Simulation summary

compound, case, functional, remark, co-adsorption energy of both molecules before reaction (negative if bound) [eV], reaction energy (from the separated reactants to the separated products) [eV], "reaction energy (from the separated reactants to the separated products, at the best site found) [eV]", "reaction energy (from the separated reactants to the adsorbed products, before desorption) [eV]"
α-cristobalite SiO2(101) with 4.9 ≡Si-OH per nm² (one OH per surface Si bearing it), "etch step (*NH)2(*O)SiF + HF(g) + HF(g) → (*NH)(*O)SiF2···*NH2 + HF(g) (HF adding across the Si-N back bond, with a second HF as the proton's relay; NH in place of two of the site's O neighbours), cell area 1.63 nm²", r²SCAN+rVV10, not checked against measurements, -1.14, -0.39, -0.61, -1.07